[r²SCAN] V₆RhAl [Pm3̄]: mean Bader charge (V) = 0.38 e, mean Bader charge (Rh) = -2.03 e, mean Bader charge (Al) = -0.28 e
[r2SCAN+rVV10] CeGeI₆ [C2/m]: nearest neighbours (Ge–I) = 2.97 Å, nearest neighbours (Ce–I) = 3.00 Å
[r2SCAN+rVV10 shifted to the HSE06 gap] C₁₃H₁₇ClN₄O [P1̄]: onset of direct absorption at 1 per μm = 3.55 eV, calculated onset above band gap = 0.02 eV, onset of direct absorption at 10 per μm = 3.58 eV, direct absorption at 589 nm = 0.00 per μm, efficiency of an ideal solar cell 0.5 μm thick by direct absorption = 0.9 %
[r²SCAN] M-fergusonite lutetium orthoniobate: elastic constant (C11) = 250 GPa, elastic constant (C12) = 87.9 GPa, elastic constant (C13) = 172 GPa, elastic constant (C22) = 249 GPa, elastic constant (C23) = 89.0 GPa, elastic constant (C33) = 285 GPa
[r2SCAN+rVV10] Tl₂MnSb₂S₆ [C2/m]: site moments (Mn) = 3.82 μB, site moments (Sb) = -0.05 μB
[r2SCAN+rVV10] PtV₂Te₆ [C2/m]: resistivity times mean free path along worst axis = 241 ×10⁻¹⁶ Ω m²
[r²SCAN] MgAu₁₀ [C2/m]: permittivity at 633 nm (ε1) = -13, permittivity at 633 nm (ε2) = 3.6
[r²SCAN] Sc₄Ge₂N [I4/mmm]: resistivity times mean free path along worst axis = 24.2 ×10⁻¹⁶ Ω m², spin polarisation of current = 30 %